First-principles data

crystal & system & theory & remark & defect-induced initial-state Mo 3d binding-energy shift for one atom 2.0 Å from the defect center (lower-valued of 2 site types at that distance) [eV] & defect-induced initial-state Mo 3d binding-energy shift for one atom 2.0 Å from the defect center (higher-valued of 2 site types at that distance) [eV] & defect-induced initial-state Mo 3d binding-energy shift for one atom 2.1 Å from the defect center (lower-valued of 2 site types at that distance) [eV] & defect-induced initial-state Mo 3d binding-energy shift for one atom 2.1 Å from the defect center (higher-valued of 2 site types at that distance) [eV] & initial-state contribution to the defect-induced Mo 3d binding-energy shift of an atom 2.5 Å from the defect's center [eV] & initial-state contribution to the defect-induced O 1s binding-energy shift of an atom 3.6 Å from the defect's center [eV] \\
\hline
amorphous SiO$_2$ capacitor with Mo(110) electrodes and 1.8 excess O atoms per nm² & interstitial C (0.3 Å outside the electrode's outer plane; nearest its centre are C at 0.0 Å, Mo at 2.0 Å and Mo at 2.0 Å) in a stack & PBEsol on r2SCAN geometries & atoms' shifts narrowly missed their lab check; one small model of the interface; the stack has a lower, rebuilt form & -0.21 & 0.19 & 0.05 & 0.21 & 0.05 & -0.02 \\